Simulation summary

According to harmonic transition-state theory on optB88-vdW//rev-vdW-DF2, the elementary step *CO → *C + *O on Rh(111) in the presence of 9.9 preadsorbed CO per nm² (A = 1.01 nm²) (remark: the same calculation in rev-vdW-DF2 missed its lab check on clean surfaces' barriers) has a log10 of the forward rate constant in s⁻¹ (200 °C) of -24.5, a log10 of the forward rate constant in s⁻¹ (300 °C) of -18.0, a log10 of the forward rate constant in s⁻¹ (400 °C) of -13.5, a log10 of the backward rate constant in s⁻¹ (300 °C, per site at unit coverages) of -2.6 and a log10 of the reaction probability per collision from the gas (300 °C, if the layer doesn't block it) of -21.7. According to harmonic transition-state theory on r²SCAN+rVV10//rev-vdW-DF2, the H-transfer step from adsorbed CH3CH2CH2CH2 to the W(110) surface, CH3CH2CH2CH2* → CH3CH2CH2CH* + H* (remark: the same calculation in rev-vdW-DF2 missed its lab check on barriers) has a log10 of the forward rate constant in s⁻¹ (200 °C) of 9.6, a log10 of the forward rate constant in s⁻¹ (300 °C) of 10.3, a log10 of the forward rate constant in s⁻¹ (400 °C) of 10.7 and a log10 of the backward rate constant in s⁻¹ (300 °C, per site at unit coverages) of 3.7. According to harmonic transition-state theory on rev-vdW-DF2, the surface reaction HF_ad → F_ad + H_ad on Mo(110) in the presence of 10.7 preadsorbed O per nm² (A = 1.12 nm²) (remark: this method missed its lab check on clean surfaces' barriers; the layer has a lower arrangement that the search missed) has a log10 of the forward rate constant in s⁻¹ (200 °C) of 6.2, a log10 of the forward rate constant in s⁻¹ (300 °C) of 7.4, a log10 of the forward rate constant in s⁻¹ (400 °C) of 8.2 and a log10 of the reaction probability per collision from the gas (300 °C, if the layer doesn't block it) of -4.6. At the harmonic transition-state theory on optB88-vdW//rev-vdW-DF2 level, the reaction Ru(dmbd)(CO)3* → Ru(CO)3* + dmbd* on Ru(0001) (dmbd: 2,3-dimethylbutadiene) (remark: the same calculation in rev-vdW-DF2 missed its lab check on barriers; a ligand is bound by another atom than usual; the path may rise further; only an estimate, as no saddle converged) shows a log10 of the forward rate constant in s⁻¹ (200 °C) of -0.1, a log10 of the forward rate constant in s⁻¹ (300 °C) of 2.3 and a log10 of the forward rate constant in s⁻¹ (400 °C) of 4.0. At the harmonic transition-state theory on RPBE//rev-vdW-DF2 level, HCO_ads → CH_ads + O_ads on silicon-terminated Mo3Si(110) shows a log10 of the forward rate constant in s⁻¹ (200 °C) of 8.6, a log10 of the forward rate constant in s⁻¹ (300 °C) of 9.4, a log10 of the forward rate constant in s⁻¹ (400 °C) of 9.9 and a log10 of the backward rate constant in s⁻¹ (300 °C, per site at unit coverages) of 2.3. According to harmonic transition-state theory on optB88-vdW//rev-vdW-DF2, the reaction CH2N* → HCN* + H* on Mo/Si-terminated tetragonal MoSi2(110) (remark: the same calculation in rev-vdW-DF2 missed its lab check on barriers) has a log10 of the forward rate constant in s⁻¹ (200 °C) of 2.7, a log10 of the forward rate constant in s⁻¹ (300 °C) of 4.5, a log10 of the forward rate constant in s⁻¹ (400 °C) of 5.8 and a log10 of the backward rate constant in s⁻¹ (300 °C, per site at unit coverages) of 5.7. At the harmonic transition-state theory on rev-vdW-DF2 level, the reaction AlH2F* → AlH2* + F* on Al/Rh-terminated RhAl(110) (remark: this method missed its lab check on barriers; the saddle has no imaginary mode on a rigid slab) shows a log10 of the forward rate constant in s⁻¹ (200 °C) of -2.8, a log10 of the forward rate constant in s⁻¹ (300 °C) of -0.3, a log10 of the forward rate constant in s⁻¹ (400 °C) of 1.5, a log10 of the backward rate constant in s⁻¹ (300 °C, per site at unit coverages) of 10.2 and a log10 of the reaction probability per collision from the gas (300 °C) of 0.0. At the harmonic transition-state theory on rev-vdW-DF2 level, the surface reaction SiCl2I2_ads → SiClI2_ads + Cl_ads on C54-type TiSi2(131) terminated by both Si and Ti atoms (axis convention a < b < c) (remark: this method missed its lab check on barriers; an adsorbate has partly split; it probably has a faster way to split) shows a log10 of the forward rate constant in s⁻¹ (200 °C) of 12.6, a log10 of the forward rate constant in s⁻¹ (300 °C) of 12.6 and a log10 of the forward rate constant in s⁻¹ (400 °C) of 12.6. At the harmonic transition-state theory on optB88-vdW//rev-vdW-DF2 level, the reaction Ti(NH)Br4* → Ti(HBr)NBr3* on N/Ti-terminated TiN(100) (remark: the same calculation in rev-vdW-DF2 missed its lab check on barriers; no saddle was found on the path) shows a log10 of the forward rate constant in s⁻¹ (200 °C) of -0.3, a log10 of the forward rate constant in s⁻¹ (300 °C) of 2.2 and a log10 of the forward rate constant in s⁻¹ (400 °C) of 4.1. At the harmonic transition-state theory on r²SCAN+rVV10//rev-vdW-DF2 level, the F-transfer step from adsorbed PFO to the Ir(111) surface, PFO* → PO* + F* (remark: the same calculation in rev-vdW-DF2 missed its lab check on barriers) shows a log10 of the forward rate constant in s⁻¹ (200 °C) of 1.8, a log10 of the forward rate constant in s⁻¹ (300 °C) of 3.9, a log10 of the forward rate constant in s⁻¹ (400 °C) of 5.3 and a log10 of the backward rate constant in s⁻¹ (300 °C, per site at unit coverages) of 8.8. According to harmonic transition-state theory on RPBE//rev-vdW-DF2, the H-transfer step from adsorbed CH2CHCC to the Cu(111) surface, CH2CHCC* → CHCHCC* + H* has a log10 of the forward rate constant in s⁻¹ (200 °C) of -4.4, a log10 of the forward rate constant in s⁻¹ (300 °C) of -1.6, a log10 of the forward rate constant in s⁻¹ (400 °C) of 0.5 and a log10 of the backward rate constant in s⁻¹ (300 °C, per site at unit coverages) of 7.2. According to harmonic transition-state theory on optB88-vdW//rev-vdW-DF2, the RuH2(PF3)3_ads → RuH2(PF3)2_ads + PF3_ads step on the Ru/Si-terminated surface of CsCl-type RuSi(110) (remark: the same calculation in rev-vdW-DF2 missed its lab check on barriers) has a log10 of the forward rate constant in s⁻¹ (200 °C) of 4.9, a log10 of the forward rate constant in s⁻¹ (300 °C) of 6.1, a log10 of the forward rate constant in s⁻¹ (400 °C) of 7.0 and a log10 of the backward rate constant in s⁻¹ (300 °C, per site at unit coverages) of 2.2. At the harmonic transition-state theory on r²SCAN+rVV10//rev-vdW-DF2 level, the surface reaction AlH3I* + TaI4* ⟶ TaHI4* + AlH2I* on the Al-terminated Al3Ta(110) slab (remark: the same calculation in rev-vdW-DF2 missed its lab check on barriers) shows a log10 of the forward rate constant in s⁻¹ (200 °C, per site at unit coverages) of 3.4, a log10 of the forward rate constant in s⁻¹ (300 °C, per site at unit coverages) of 5.1, a log10 of the forward rate constant in s⁻¹ (400 °C, per site at unit coverages) of 6.3 and a log10 of the backward rate constant in s⁻¹ (300 °C, per site at unit coverages) of 4.9. According to harmonic transition-state theory on rev-vdW-DF2, scission of surface-bound CCN into surface-bound CN and a carbon adatom on the Si termination of NiSi2(111) (remark: this method missed its lab check on barriers) has a log10 of the forward rate constant in s⁻¹ (200 °C) of -6.9, a log10 of the forward rate constant in s⁻¹ (300 °C) of -3.2, a log10 of the forward rate constant in s⁻¹ (400 °C) of -0.6 and a log10 of the backward rate constant in s⁻¹ (300 °C, per site at unit coverages) of 5.4. According to harmonic transition-state theory on RPBE//rev-vdW-DF2, the reaction Ni(tmeda)Cl2* → Ni(CH3N(CH3)CH2CHN(CH3)CH3)Cl2* + H* on Al/Ni-terminated NiAl(110) precovered with 6.1 Cl per nm² (1.64 nm² cell, tmeda: tetramethylethylenediamine) (remark: the layer rearranges into a higher form than its reference, and a lower one may exist; the search may have missed a lower arrangement of the layer; may be too fast, as any rise to the separated fragments isn't counted; may be bound too weakly, as this method favours another spin) has a log10 of the forward rate constant in s⁻¹ (200 °C) of -17.8, a log10 of the forward rate constant in s⁻¹ (300 °C) of -12.4, a log10 of the forward rate constant in s⁻¹ (400 °C) of -8.6 and a log10 of the reaction probability per collision from the gas (300 °C, if the layer doesn't block it) of -31.1. At the harmonic transition-state theory on RPBE//rev-vdW-DF2 level, the reaction RhCl(PF3)* → Rh(PF3)* + Cl* on Si-terminated MnP-type RhSi(011) (axes b < a < c) shows a log10 of the forward rate constant in s⁻¹ (200 °C) of 10.1, a log10 of the forward rate constant in s⁻¹ (300 °C) of 10.6, a log10 of the forward rate constant in s⁻¹ (400 °C) of 10.9 and a log10 of the backward rate constant in s⁻¹ (300 °C, per site at unit coverages) of 7.2. At the harmonic transition-state theory on r²SCAN+rVV10//rev-vdW-DF2 level, the reaction Al(CH3)Br2* → AlBr2* + CH3* on Al-terminated Al3Ti(110) (remark: the same calculation in rev-vdW-DF2 missed its lab check on barriers) shows a log10 of the forward rate constant in s⁻¹ (200 °C) of 8.5, a log10 of the forward rate constant in s⁻¹ (300 °C) of 9.2, a log10 of the forward rate constant in s⁻¹ (400 °C) of 9.6, a log10 of the backward rate constant in s⁻¹ (300 °C, per site at unit coverages) of 11.8 and a log10 of the reaction probability per collision from the gas (300 °C) of 0.0. At the harmonic transition-state theory on optB88-vdW//rev-vdW-DF2 level, the reaction Al(CH3)2(Cp)* → Al(CH3)(Cp)* + CH3* on Al/Sc-terminated Al3Sc(111) (remark: the same calculation in rev-vdW-DF2 missed its lab check on barriers) shows a log10 of the forward rate constant in s⁻¹ (200 °C) of 7.5, a log10 of the forward rate constant in s⁻¹ (300 °C) of 8.3, a log10 of the forward rate constant in s⁻¹ (400 °C) of 8.9, a log10 of the backward rate constant in s⁻¹ (300 °C, per site at unit coverages) of 8.2 and a log10 of the reaction probability per collision from the gas (300 °C) of 0.0.